First-principles data

gas-phase reaction Ti(OMe)3(OtBu) → Ti(OMe)3 + OtBu
functional: a collision-limit estimate on ωB97M(2)//PBE0-D3(BJ)
remark: not checked against measurements
log10 of an upper bound on the high-pressure rate constant in s⁻¹ (200 °C): -24.7
log10 of an upper bound on the high-pressure rate constant in s⁻¹ (300 °C): -16.9
log10 of an upper bound on the high-pressure rate constant in s⁻¹ (400 °C): -11.3

gas-phase reaction B(SiCl3)Cl2 → BCl2 + SiCl3
functional: a collision-limit estimate on ωB97M-V//PBE0-D3(BJ)
remark: not checked against measurements
log10 of an upper bound on the high-pressure rate constant in s⁻¹ (200 °C): -21.8
log10 of an upper bound on the high-pressure rate constant in s⁻¹ (300 °C): -14.7
log10 of an upper bound on the high-pressure rate constant in s⁻¹ (400 °C): -9.7

gas-phase reaction W(CO)5(NMe3) → W(CO)4(NMe3) + CO
functional: a collision-limit estimate on ωB97M(2)//PBE0-D3(BJ)
remark: not checked against measurements
log10 of an upper bound on the high-pressure rate constant in s⁻¹ (200 °C): -0.7
log10 of an upper bound on the high-pressure rate constant in s⁻¹ (300 °C): 2.6
log10 of an upper bound on the high-pressure rate constant in s⁻¹ (400 °C): 4.9

gas-phase reaction RhCp(CO)(OH2) → RhCp(OH2) + CO
functional: a collision-limit estimate on r2SCAN-D4//PBE0-D3(BJ)
remark: not checked against measurements
log10 of an upper bound on the high-pressure rate constant in s⁻¹ (400 °C): 0.5

gas-phase reaction Pt(CO)3(NMe3) → Pt(CO)2(NMe3) + CO
functional: a collision-limit estimate on ωB97M-V//PBE0-D3(BJ)
remark: not checked against measurements
log10 of an upper bound on the high-pressure rate constant in s⁻¹ (300 °C): 12.8

gas-phase reaction Ti(NHtBu)(OMe)3 → Ti(OMe)3 + NHtBu
functional: a collision-limit estimate on ωB97M(2)//PBE0-D3(BJ)
remark: not checked against measurements
log10 of an upper bound on the high-pressure rate constant in s⁻¹ (200 °C): -15.3
log10 of an upper bound on the high-pressure rate constant in s⁻¹ (300 °C): -9.0
log10 of an upper bound on the high-pressure rate constant in s⁻¹ (400 °C): -4.6

gas-phase reaction InMe2(SiCl3) → InMe2 + SiCl3
functional: a collision-limit estimate on r2SCAN-D4//PBE0-D3(BJ)
remark: not checked against measurements
log10 of an upper bound on the high-pressure rate constant in s⁻¹ (200 °C): -8.4
log10 of an upper bound on the high-pressure rate constant in s⁻¹ (300 °C): -3.6
log10 of an upper bound on the high-pressure rate constant in s⁻¹ (400 °C): -0.2

the gas-phase reaction AlMeCl2(PH3) → AlMeCl2 + PH3
functional: a collision-limit estimate on PBE0-D3(BJ)
remark: not checked against measurements
log10 of an upper bound on the high-pressure rate constant in s⁻¹ (200 °C): 10.0
log10 of an upper bound on the high-pressure rate constant in s⁻¹ (300 °C): 11.3
log10 of an upper bound on the high-pressure rate constant in s⁻¹ (400 °C): 12.2

gas-phase reaction LaCp2(OSiMe3) → LaCp2 + OSiMe3
functional: a collision-limit estimate on PBE0-D3(BJ)
remark: not checked against measurements
log10 of an upper bound on the high-pressure rate constant in s⁻¹ (200 °C): -38.6
log10 of an upper bound on the high-pressure rate constant in s⁻¹ (300 °C): -28.5
log10 of an upper bound on the high-pressure rate constant in s⁻¹ (400 °C): -21.3

gas-phase reaction [Y(NMe2)3]2 → 2 Y(NMe2)3
functional: a collision-limit estimate on PBE0-D3(BJ)
remark: not checked against measurements
log10 of an upper bound on the high-pressure rate constant in s⁻¹ (200 °C): -7.8
log10 of an upper bound on the high-pressure rate constant in s⁻¹ (300 °C): -3.1
log10 of an upper bound on the high-pressure rate constant in s⁻¹ (400 °C): 0.2

the gas-phase reaction Cu(hfac)(CNMe) → Cu(hfac) + CNMe, CNMe: methyl isocyanide, hfac: hexafluoroacetylacetonato
functional: a collision-limit estimate on PBE0-D3(BJ)
remark: not checked against measurements
log10 of an upper bound on the high-pressure rate constant in s⁻¹ (200 °C): -4.1
log10 of an upper bound on the high-pressure rate constant in s⁻¹ (300 °C): -0.3
log10 of an upper bound on the high-pressure rate constant in s⁻¹ (400 °C): 2.3

gas-phase reaction Ni(PF3)3 → Ni(PF3)2 + PF3
functional: a collision-limit estimate on CCSD(T)//PBE0-D3(BJ)
remark: not checked against measurements
log10 of an upper bound on the high-pressure rate constant in s⁻¹ (200 °C): 1.7
log10 of an upper bound on the high-pressure rate constant in s⁻¹ (300 °C): 4.7
log10 of an upper bound on the high-pressure rate constant in s⁻¹ (400 °C): 6.8

the gas-phase reaction Fe(C5Me5)2 → Fe(C5Me5) + C5Me5
functional: a collision-limit estimate on ωB97M(2)//PBE0-D3(BJ)
remark: not checked against measurements; the functionals disagree widely; far from the other functionals
log10 of an upper bound on the high-pressure rate constant in s⁻¹ (200 °C): -48.5
log10 of an upper bound on the high-pressure rate constant in s⁻¹ (300 °C): -36.0
log10 of an upper bound on the high-pressure rate constant in s⁻¹ (400 °C): -27.2

the gas-phase reaction Hf(NEt2)(OMe)3 → Hf(OMe)3 + NEt2
functional: a collision-limit estimate on ωB97M(2)//PBE0-D3(BJ)
remark: not checked against measurements
log10 of an upper bound on the high-pressure rate constant in s⁻¹ (200 °C): -21.4
log10 of an upper bound on the high-pressure rate constant in s⁻¹ (300 °C): -14.1
log10 of an upper bound on the high-pressure rate constant in s⁻¹ (400 °C): -9.0